formula, space group, functional, result
half-Heusler HfCoBi, -, DFT (r2SCAN), D_calc 12.74 g cm⁻³; signed distance to the hull of all other phases (positive above) -47 meV/atom; cohesive energy Ec 4.78 eV atom⁻¹
Ca1 Ir1 Sn1, Pnma, DFT (r2SCAN), shear modulus μ 32 GPa; modulus of elasticity in tension 87 GPa
Cu11V6O26, P-1, r²SCAN+U, largest atom-resolved magnetic moment 0.71 Bohr magnetons; magnetic polarization J 0.00 T; ferromagnetic stabilization energy relative to the lowest competing magnetic order -9 meV per magnetic atom
Hf2Zn, I4/mmm, r²SCAN+rVV10, net spin moment 0.00 μB/atom